Simulation summary

When rearranged fluorinated monoclinic ZrO₂(-111) with surface F, after 2-for-1 replacement of oxygen by fluorine (2.3 O replaced per nm²) (A = 1.33 nm² per surface cell) is calculated with r2SCAN+rVV10 (remark: a rebuilt layer, which a real surface needn't reach; from a provisional projection), the ⟨ICOHP⟩ of F–Zr bonds, added F bound to 2 Zr is -3.79 eV and the mean ICOBI per F–Zr bond, added F with 2 Zr neighbours is 0.42.